Computed values

MFM capacitor at V = 0 (film: Pca21 HfO₂ (001), both electrodes: W (110)), 8 cation planes thick, bcc W strained to fit the film, abrupt single-domain model, polarization counted from cubic fluorite, with 1 O removed for each outermost cation at its top interface, polarized toward the top interface, at the interface that the polarization points away from; r2SCAN+rVV10 (remark: not checked against measurements); density of atomic contacts across the interface between film-side O and electrode-side W 19.1 per nm²; minimum O(film)–W(electrode) interatomic distance d_min 2.08 Å; average O–W contact length (O in the film, W in the electrode) 2.19 Å; density of atomic contacts across the interface between film-side Hf and electrode-side W 29.3 per nm²; minimum Hf(film)–W(electrode) interatomic distance d_min 2.90 Å; average Hf–W contact length (Hf in the film, W in the electrode) 3.42 Å
MFM capacitor at V = 0 (film: Pca21 Hf₀.₅Zr₀.₅O₂ (001), both electrodes: W (110)), 8 cation planes thick, ordered alloy, bcc W strained to fit the film, abrupt single-domain model, polarization counted from cubic fluorite, with Zr in place of all the outermost cations at its top interface, polarized toward the top interface, at the interface that the polarization points toward; r2SCAN+rVV10 (remark: not checked against measurements); density of atomic contacts across the interface between film-side O and electrode-side W 8.8 per nm²; minimum O(film)–W(electrode) interatomic distance d_min 2.01 Å; average O–W contact length (O in the film, W in the electrode) 2.08 Å; density of atomic contacts across the interface between film-side Zr and electrode-side W 29.0 per nm²; minimum Zr(film)–W(electrode) interatomic distance d_min 2.84 Å; average Zr–W contact length (Zr in the film, W in the electrode) 3.25 Å